wurtzite GaN [P63mc], Mn on Ga's site next to Sn on Ga's site, net spin 3 μB at charge +2 and 4 μB at charge +1
functional: HISS + one-dimensional multiphonon theory with HSE06 coupling
remark: the pair isn't bound at some charges; such values missed their lab check badly, and real capture can be far faster
direct multiphonon capture cross-section at 300 K (hole capture at charge +1): 1.1e-16 cm²